Simulation summary

ωB97M-V//r2SCAN+rVV10 run on a-SiO₂ (4.1 OH/nm²), reaction Ru(tmm)(CO)3 → Ru(tmm)(CO)2* + CO (Ru(tmm)(CO)3 = tricarbonyl(trimethylenemethane)ruthenium) at a full inhibitor layer of phenylphosphonic acid (bound by PhPO3H2 + OH* → PC6H6O3* + H2O; 3.4 per nm²), supercell area of 1.45 nm² (remark: not checked against measurements; from a constrained structure, not a true saddle; one patch of a glass that a learned potential made; the slab has a lower form) finished: ETS − E(separated reactants) = 5.12 eV, Ea from the adsorbed state = 5.78 eV, shift of the transition-state energy by the inhibitor, inhibited less uninhibited surface, each at its best site = 4.29 eV
optB88-vdW//r2SCAN+rVV10 run on bare W(110), reaction AlEt3 → C6H14Al* + H* (by C-H scission; AlEt3 = triethylaluminium) at a full inhibitor layer of butanethiol (bound by BuSH → C4H9S* + ½ H2; 6.1 per nm²), 1.48 nm² cell (remark: not checked against measurements; from a constrained structure, not a true saddle) finished: ETS − E(separated reactants) = 3.33 eV, Ea from the adsorbed state = 4.01 eV, shift of the transition-state energy by the inhibitor, inhibited less uninhibited surface, each at its best site = 5.07 eV